Relaxed structures from a DFT study of Si2H6 adsorbed on Si-terminated TaSi2(10-12) precovered with 15.7 F per nm²

They can include metastable forms and reference structures, such as a clean host or a free molecule. Learned potentials proposed many of the starting structures, and made any amorphous part.

A slab (F24H6Si62Ta27), relaxed in rev-vdW-DF2 with the first 45 atoms held:
119
Lattice="14.3049 0 0 -4.6427 10.6756 0 0 0 27.5" pbc="T T F"
Si 10.787 1.638 6
Si 6.519 2.264 6.038
Si -0.298 5.197 6
Si 9.74 5.822 6.038
Si 2.923 8.755 6
Si -1.344 9.381 6.038
Si 13.721 0.529 6.488
Si 2.636 4.087 6.488
Si 5.857 7.646 6.488
Ta 8.317 0.564 6.88
Si 4.068 1.101 6.86
Ta 11.538 4.123 6.88
Si 7.289 4.66 6.86
Ta 0.454 7.681 6.88
Si 10.509 8.218 6.86
Ta 0.257 3.004 7.31
Ta 3.478 6.563 7.31
Ta 6.698 10.121 7.31
Ta 1.67 0.107 7.74
Ta 4.891 3.665 7.74
Ta 8.112 7.224 7.74
Si 9.069 3.049 7.759
Si -2.015 6.607 7.759
Si 1.205 10.166 7.759
Si 12.182 1.921 8.132
Si 1.098 5.48 8.132
Si 4.319 9.038 8.132
Si 6.761 2.045 8.581
Si 2.493 2.671 8.62
Si 9.981 5.604 8.581
Si 5.714 6.229 8.62
Si -1.103 9.162 8.581
Si 8.935 9.788 8.62
Si 9.695 0.936 9.069
Si -1.389 4.494 9.069
Si 1.831 8.053 9.069
Si 0.042 1.508 9.442
Si 3.263 5.067 9.442
Si 6.483 8.625 9.442
Ta 4.291 0.971 9.461
Ta 7.512 4.53 9.461
Ta 10.733 8.088 9.461
Ta 10.536 3.411 9.891
Ta -0.548 6.97 9.891
Ta 2.672 10.528 9.891
Ta 11.932 0.521 10.312
Ta 0.864 4.066 10.305
Si 8.258 6.996 10.342
Ta 4.081 7.646 10.327
Si -2.82 10.572 10.338
Si 5.045 3.452 10.355
Si 8.168 2.369 10.722
Si 11.367 5.892 10.682
Si 0.318 9.467 10.655
Si 2.744 2.452 11.195
Si 5.969 6.014 11.179
Si 9.191 9.603 11.193
Si 12.8 3.069 11.267
Si 1.708 6.633 11.26
Si 4.942 10.239 11.285
Si 8.856 4.933 11.642
Si -2.225 8.501 11.646
Si 5.656 1.407 11.671
Ta 0.348 1.367 11.979
Ta 3.515 4.893 11.98
Ta 6.776 8.497 11.966
Si 10.348 1.891 12.104
Si -0.78 5.46 12.101
Si 2.462 9.018 12.075
Ta 3.382 0.184 12.402
Ta 9.77 7.353 12.389
Ta 6.595 3.828 12.5
Ta 0.046 8.043 12.733
Ta 7.895 0.984 12.839
Ta 11.106 4.431 12.778
Si 4.484 7.909 12.986
Si 12.404 0.999 13.135
Si 1.239 4.582 13.144
Si -2.235 6.762 13.535
F 7.279 10.074 13.636
F 0.766 2.98 13.681
F 3.973 6.426 13.699
Si 1.105 10.316 13.656
Si 3.881 3.35 14.014
Si 7.201 7.077 14.039
Si -3.822 10.477 13.988
F 3.457 1.708 14.097
F 6.482 5.551 14.146
F 9.911 8.876 14.1
Si 4.254 9.816 14.291
F -2.208 10.055 14.337
F 8.782 6.559 14.36
F 5.483 3.081 14.467
Si 8.186 3.491 14.547
F 12.214 3.744 14.612
F 9.774 4.059 14.555
F 0.654 7.32 14.746
F 8.405 1.891 14.952
F -2.104 7.087 15.13
Si 12.246 2.165 15.213
Si 1.046 5.738 15.214
F 0.932 10.485 15.28
F 0.411 0.228 15.48
F 3.307 3.733 15.472
F 6.844 7.623 15.504
F 5.343 10.009 15.481
H 3.13 8.977 15.576
F 7.754 4.07 15.974
F 10.923 2.057 16.093
F 2.317 6.103 16.102
F -0.109 5.331 16.223
F -0.874 2.328 16.253
Si 2.967 9.068 17.131
H 4.866 6.516 17.284
H 1.572 8.599 17.361
H 3.084 10.523 17.424
Si 4.643 7.737 18.104
H 5.894 8.531 18.237
H 4.143 7.352 19.457

A slab (F24H6Si62Ta27), relaxed in rev-vdW-DF2 with the first 45 atoms held:
119
Lattice="14.3049 0 0 -4.6427 10.6756 0 0 0 27.5" pbc="T T F"
Si 10.787 1.638 6
Si 6.519 2.264 6.038
Si -0.298 5.197 6
Si 9.74 5.822 6.038
Si 2.923 8.755 6
Si -1.344 9.381 6.038
Si 13.721 0.529 6.488
Si 2.636 4.087 6.488
Si 5.857 7.646 6.488
Ta 8.317 0.564 6.88
Si 4.068 1.101 6.86
Ta 11.538 4.123 6.88
Si 7.289 4.66 6.86
Ta 0.454 7.681 6.88
Si 10.509 8.218 6.86
Ta 0.257 3.004 7.31
Ta 3.478 6.563 7.31
Ta 6.698 10.121 7.31
Ta 1.67 0.107 7.74
Ta 4.891 3.665 7.74
Ta 8.112 7.224 7.74
Si 9.069 3.049 7.759
Si -2.015 6.607 7.759
Si 1.205 10.166 7.759
Si 12.182 1.921 8.132
Si 1.098 5.48 8.132
Si 4.319 9.038 8.132
Si 6.761 2.045 8.581
Si 2.493 2.671 8.62
Si 9.981 5.604 8.581
Si 5.714 6.229 8.62
Si -1.103 9.162 8.581
Si 8.935 9.788 8.62
Si 9.695 0.936 9.069
Si -1.389 4.494 9.069
Si 1.831 8.053 9.069
Si 0.042 1.508 9.442
Si 3.263 5.067 9.442
Si 6.483 8.625 9.442
Ta 4.291 0.971 9.461
Ta 7.512 4.53 9.461
Ta 10.733 8.088 9.461
Ta 10.536 3.411 9.891
Ta -0.548 6.97 9.891
Ta 2.672 10.528 9.891
Ta 11.936 0.535 10.319
Si 5.034 3.454 10.339
Ta 0.854 4.083 10.313
Si 8.261 7.02 10.347
Ta 4.079 7.644 10.322
Si -2.815 10.564 10.354
Si 8.173 2.318 10.675
Si 11.386 5.898 10.708
Si 0.304 9.465 10.664
Si 2.734 2.46 11.197
Si 5.96 6.026 11.181
Si 9.175 9.61 11.185
Si 12.809 3.114 11.273
Si 1.694 6.629 11.251
Si 4.928 10.216 11.263
Si 8.916 4.958 11.639
Si -2.219 8.466 11.629
Si 5.64 1.395 11.659
Ta 0.317 1.377 11.973
Ta 3.529 4.907 11.975
Ta 6.765 8.495 11.969
Si 2.419 9.015 12.06
Si 10.316 1.956 12.19
Si -0.775 5.519 12.156
Ta 3.383 0.198 12.414
Ta 6.574 3.807 12.403
Ta 9.776 7.384 12.412
Ta 7.873 0.865 12.81
Ta 11.162 4.455 12.819
Ta 0.055 8.064 12.77
Si 4.458 7.918 12.992
Si 1.263 4.528 13.122
Si 12.368 1.003 13.156
Si 8.764 3.212 13.621
F 7.253 10.062 13.634
F 0.762 2.944 13.675
F 3.984 6.416 13.708
Si 1.092 10.392 13.731
Si 4.028 3.374 13.985
Si 7.165 7.004 14.017
Si -3.845 10.556 14.002
F 3.506 1.764 14.107
F 6.655 5.393 14.128
Si -2.621 6.673 14.055
F 9.869 8.979 14.118
F -2.225 10.146 14.324
F 5.65 3.017 14.356
F 8.771 6.677 14.386
F -1.317 7.724 14.446
Si 4.246 9.794 14.358
F 9.671 4.211 14.631
F 1.128 7.285 14.624
F 12.182 3.699 14.67
F 8.331 2.114 14.844
Si 12.163 2.125 15.249
Si 1.038 5.693 15.175
F 0.842 10.491 15.351
F 0.437 0.336 15.497
F 3.598 3.831 15.464
F 6.683 7.488 15.472
F 5.338 9.967 15.545
F 11.211 6.592 15.6
H 3.113 8.963 15.601
F -0.376 5.597 15.91
F 10.795 2.008 16.047
F 13.289 2.256 16.357
F 2.101 5.792 16.356
Si 2.916 8.992 17.157
H 4.729 6.379 17.252
H 1.509 8.531 17.324
H 3.046 10.432 17.509
Si 4.547 7.587 18.1
H 5.821 8.34 18.251
H 4.03 7.191 19.443

A slab (F24H6Si62Ta27), relaxed in rev-vdW-DF2 with the first 45 atoms held:
119
Lattice="14.3049 0 0 -4.6427 10.6756 0 0 0 27.5" pbc="T T F"
Si 10.787 1.638 6
Si 6.519 2.264 6.038
Si -0.298 5.197 6
Si 9.74 5.822 6.038
Si 2.923 8.755 6
Si -1.344 9.381 6.038
Si 13.721 0.529 6.488
Si 2.636 4.087 6.488
Si 5.857 7.646 6.488
Ta 8.317 0.564 6.88
Si 4.068 1.101 6.86
Ta 11.538 4.123 6.88
Si 7.289 4.66 6.86
Ta 0.454 7.681 6.88
Si 10.509 8.218 6.86
Ta 0.257 3.004 7.31
Ta 3.478 6.563 7.31
Ta 6.698 10.121 7.31
Ta 1.67 0.107 7.74
Ta 4.891 3.665 7.74
Ta 8.112 7.224 7.74
Si 9.069 3.049 7.759
Si -2.015 6.607 7.759
Si 1.205 10.166 7.759
Si 12.182 1.921 8.132
Si 1.098 5.48 8.132
Si 4.319 9.038 8.132
Si 6.761 2.045 8.581
Si 2.493 2.671 8.62
Si 9.981 5.604 8.581
Si 5.714 6.229 8.62
Si -1.103 9.162 8.581
Si 8.935 9.788 8.62
Si 9.695 0.936 9.069
Si -1.389 4.494 9.069
Si 1.831 8.053 9.069
Si 0.042 1.508 9.442
Si 3.263 5.067 9.442
Si 6.483 8.625 9.442
Ta 4.291 0.971 9.461
Ta 7.512 4.53 9.461
Ta 10.733 8.088 9.461
Ta 10.536 3.411 9.891
Ta -0.548 6.97 9.891
Ta 2.672 10.528 9.891
Ta 11.936 0.531 10.332
Si 5.027 3.456 10.346
Ta 0.852 4.09 10.312
Si 8.275 7.027 10.349
Ta 4.083 7.649 10.307
Si -2.82 10.575 10.339
Si 8.186 2.36 10.725
Si 11.371 5.867 10.71
Si 0.31 9.462 10.668
Si 2.744 2.475 11.171
Si 5.924 6.032 11.195
Si 9.201 9.598 11.181
Si 12.792 3.068 11.267
Si 1.694 6.65 11.252
Si 4.92 10.231 11.257
Si 8.926 4.933 11.611
Si -2.189 8.493 11.596
Si 5.705 1.391 11.667
Ta 6.764 8.499 11.935
Ta 0.369 1.378 11.968
Ta 3.515 4.919 11.97
Si 10.323 1.914 12.101
Si -0.813 5.484 12.144
Si 2.459 9.003 12.081
Ta 3.376 0.207 12.375
Ta 6.657 3.857 12.4
Ta 9.797 7.361 12.424
Ta 0.033 8.074 12.798
Ta 7.932 0.998 12.886
Ta 11.082 4.361 12.863
Si 12.394 0.731 12.997
Si 4.475 7.987 12.988
Si 1.248 4.574 13.158
Si 7.155 6.376 13.51
F 0.84 2.95 13.623
F 3.909 6.471 13.632
Si -2.314 6.758 13.636
F 7.331 9.84 13.64
Si 1.078 10.379 13.631
F 3.506 1.742 14.023
Si 3.907 3.388 14.013
Si -3.858 10.558 14.026
F 9.915 8.955 14.11
F 8.736 6.606 14.25
F -2.232 10.197 14.333
F 5.505 3.16 14.448
Si 12 2.493 14.525
Si 8.054 3.644 14.539
F 9.655 4.155 14.583
F 1.056 7.333 14.614
F -1.409 7.827 14.588
Si 4.101 9.795 14.585
F 11.854 5.567 14.82
F 8.25 2 14.901
F 6.335 6.48 14.911
F 5.553 0.201 15.17
Si 1.193 5.773 15.233
F -1.03 2.871 15.437
F 0.362 0.358 15.492
F 3.297 3.682 15.468
F 5.399 9.93 15.521
F 10.927 2.004 15.626
F 3.037 9.086 15.585
F 7.612 4.143 15.986
F -0.065 5.617 16.183
F 2.451 5.993 16.161
H 10.661 7.748 16.373
H -0.084 8.691 16.966
H -1.56 10.605 17.174
Si -3.064 7.846 17.75
Si -1.204 9.279 17.762
H -2.671 6.471 18.18
H 10.175 8.362 18.657
H -0.73 9.481 19.162

A slab (F24H6Si62Ta27), relaxed in rev-vdW-DF2 with the first 45 atoms held:
119
Lattice="14.3049 0 0 -4.6427 10.6756 0 0 0 27.5" pbc="T T F"
Si 10.787 1.638 6
Si 6.519 2.264 6.038
Si -0.298 5.197 6
Si 9.74 5.822 6.038
Si 2.923 8.755 6
Si -1.344 9.381 6.038
Si 13.721 0.529 6.488
Si 2.636 4.087 6.488
Si 5.857 7.646 6.488
Ta 8.317 0.564 6.88
Si 4.068 1.101 6.86
Ta 11.538 4.123 6.88
Si 7.289 4.66 6.86
Ta 0.454 7.681 6.88
Si 10.509 8.218 6.86
Ta 0.257 3.004 7.31
Ta 3.478 6.563 7.31
Ta 6.698 10.121 7.31
Ta 1.67 0.107 7.74
Ta 4.891 3.665 7.74
Ta 8.112 7.224 7.74
Si 9.069 3.049 7.759
Si -2.015 6.607 7.759
Si 1.205 10.166 7.759
Si 12.182 1.921 8.132
Si 1.098 5.48 8.132
Si 4.319 9.038 8.132
Si 6.761 2.045 8.581
Si 2.493 2.671 8.62
Si 9.982 5.604 8.581
Si 5.714 6.229 8.62
Si -1.103 9.162 8.581
Si 8.935 9.788 8.62
Si 9.695 0.936 9.069
Si -1.389 4.494 9.069
Si 1.831 8.053 9.069
Si 0.042 1.508 9.442
Si 3.263 5.067 9.442
Si 6.483 8.625 9.442
Ta 4.291 0.971 9.461
Ta 7.512 4.53 9.461
Ta 10.733 8.088 9.461
Ta 10.536 3.411 9.891
Ta -0.548 6.97 9.891
Ta 2.672 10.528 9.891
Ta 11.924 0.515 10.283
Si 5.027 3.455 10.342
Ta 0.841 4.068 10.261
Ta 4.096 7.658 10.312
Si -2.83 10.552 10.349
Si 8.278 7.019 10.353
Si 8.174 2.341 10.745
Si 11.354 5.889 10.722
Si 0.296 9.45 10.705
Si 2.751 2.492 11.188
Si 12.805 3.081 11.243
Si 5.95 6.039 11.178
Si 1.737 6.661 11.195
Si 9.183 9.613 11.19
Si 4.921 10.244 11.258
Si 8.917 4.934 11.62
Si 5.681 1.391 11.665
Si -2.212 8.488 11.678
Ta 6.771 8.52 11.923
Ta 0.34 1.393 11.978
Ta 3.543 4.938 11.978
Si 10.325 1.899 12.097
Si -0.839 5.454 12.119
Si 2.484 9.024 12.122
Ta 3.31 0.249 12.395
Ta 6.632 3.855 12.412
Ta 9.769 7.373 12.42
Ta 11.137 4.375 12.839
Ta 0.097 7.941 12.809
Ta 7.895 0.952 12.915
Si 1.218 4.514 12.854
Si 12.38 0.887 13.005
Si 4.508 7.99 13.015
Si 7.117 6.385 13.515
Si 0.941 10.281 13.468
F 0.786 3.007 13.604
F 3.989 6.435 13.583
F 7.274 10.009 13.594
Si -3.867 10.582 14.04
F 3.456 1.811 14.123
Si 3.865 3.454 14.062
F 9.86 9.003 14.15
Si -2.714 6.511 14.17
F 8.671 6.648 14.258
F -2.247 10.165 14.365
F 5.463 3.241 14.49
Si 8.075 3.605 14.511
F 9.63 4.229 14.521
F -1.384 7.559 14.456
Si 4.227 9.797 14.56
F 6.153 0.55 14.732
F 12.166 1.476 14.757
F 8.538 2.009 14.851
F 6.296 6.454 14.922
Si 12.159 3.27 15.027
Si 1.167 6.975 15.061
F 0.398 0.438 15.502
F 3.249 3.893 15.472
F 5.512 9.993 15.51
F -0.686 3.395 15.658
F 11.095 6.58 15.708
F 2.59 6.717 15.723
F 3.122 9.306 15.655
F 0.219 5.977 15.897
F 7.62 4.031 15.979
H 0.669 8.373 16.169
F 11.213 3.195 16.317
H -2.642 9.137 17.196
H 0.832 10.369 17.431
Si 0.482 8.932 17.609
Si -1.747 8.515 18.21
H -1.964 7.047 18.302
H 1.511 8.219 18.413
H -1.959 9.156 19.54

A slab (F24Si60Ta27), relaxed in rev-vdW-DF2 with the first 45 atoms held:
111
Lattice="14.3049 0 0 -4.6427 10.6756 0 0 0 27.5" pbc="T T F"
Si 10.787 1.638 6
Si 6.519 2.264 6.038
Si -0.298 5.197 6
Si 9.74 5.822 6.038
Si 2.923 8.755 6
Si -1.344 9.381 6.038
Si 13.721 0.529 6.488
Si 2.636 4.087 6.488
Si 5.857 7.646 6.488
Ta 8.317 0.564 6.88
Si 4.068 1.101 6.86
Ta 11.538 4.123 6.88
Si 7.289 4.66 6.86
Ta 0.454 7.681 6.88
Si 10.509 8.218 6.86
Ta 0.257 3.004 7.31
Ta 3.478 6.563 7.31
Ta 6.698 10.121 7.31
Ta 1.67 0.107 7.74
Ta 4.891 3.665 7.74
Ta 8.112 7.224 7.74
Si 9.069 3.049 7.759
Si -2.015 6.607 7.759
Si 1.205 10.166 7.759
Si 12.182 1.921 8.132
Si 1.098 5.48 8.132
Si 4.319 9.038 8.132
Si 6.761 2.045 8.581
Si 2.493 2.671 8.62
Si 9.981 5.604 8.581
Si 5.714 6.229 8.62
Si -1.103 9.162 8.581
Si 8.935 9.788 8.62
Si 9.695 0.936 9.069
Si -1.389 4.494 9.069
Si 1.831 8.053 9.069
Si 0.042 1.508 9.442
Si 3.263 5.067 9.442
Si 6.483 8.625 9.442
Ta 4.291 0.971 9.461
Ta 7.512 4.53 9.461
Ta 10.733 8.088 9.461
Ta 10.536 3.411 9.891
Ta -0.548 6.97 9.891
Ta 2.672 10.528 9.891
Ta 11.931 0.522 10.318
Ta 0.865 4.065 10.308
Si 8.258 6.998 10.346
Ta 4.08 7.646 10.327
Si -2.813 10.573 10.349
Si 5.045 3.449 10.357
Si 8.165 2.369 10.718
Si 11.369 5.892 10.682
Si 0.324 9.469 10.654
Si 2.742 2.441 11.199
Si 5.967 6.013 11.177
Si 9.186 9.601 11.199
Si 12.799 3.072 11.271
Si 1.706 6.631 11.256
Si 4.934 10.241 11.283
Si 8.858 4.932 11.64
Si -2.225 8.501 11.642
Si 5.66 1.406 11.664
Ta 0.344 1.363 11.982
Ta 3.512 4.885 11.977
Ta 6.765 8.5 11.975
Si 10.347 1.901 12.107
Si -0.779 5.459 12.105
Si 2.456 9.024 12.069
Ta 3.418 0.173 12.425
Ta 9.775 7.351 12.393
Ta 6.598 3.829 12.5
Ta 0.044 8.05 12.732
Ta 7.9 0.999 12.841
Ta 11.105 4.436 12.783
Si 4.469 7.873 12.968
Si 12.398 1.012 13.145
Si 1.241 4.591 13.16
Si -2.224 6.764 13.544
F 0.767 2.986 13.686
F 3.978 6.405 13.7
F 7.24 10.095 13.673
Si 1.174 10.269 13.715
Si 3.878 3.347 14.018
Si -3.822 10.478 13.996
F 3.481 1.697 14.104
F 6.493 5.549 14.138
Si 7.202 7.08 14.052
F 9.916 8.876 14.102
Si 4.33 9.831 14.181
F -2.207 10.058 14.343
F 8.787 6.565 14.357
F 5.481 3.1 14.474
Si 8.186 3.485 14.554
F 12.21 3.76 14.622
F 9.771 4.061 14.555
F 0.653 7.33 14.734
F 8.41 1.888 14.955
F -2.104 7.056 15.143
Si 12.254 2.18 15.218
Si 1.094 5.769 15.225
F 1.17 10.139 15.346
F 0.408 0.231 15.485
F 3.283 3.725 15.465
F 6.841 7.623 15.511
F 5.039 9.833 15.624
F 7.751 4.072 15.973
F 10.927 2.035 16.082
F 2.378 6.163 16.066
F -0.043 5.335 16.241
F -0.867 2.344 16.256
